RPBE//rev-vdW-DF2 predicts that the reaction CH3CHC(O)CHCHCCH* → CH2CHC(O)CHCHCCH* + H* on Mo(110) (remark: not checked against measurements) has a ΔE of reaction with adsorbates at infinite separation of -0.38 eV.
optB88-vdW//rev-vdW-DF2 gives the step in which adsorbed CH3N(CH3)CH2C(CH2)O and adsorbed O react to give adsorbed CH3N(CH2)CH2C(CH2)O and adsorbed OH on Cu(111) (remark: not checked against measurements) a ΔE of reaction with adsorbates at infinite separation of 0.22 eV.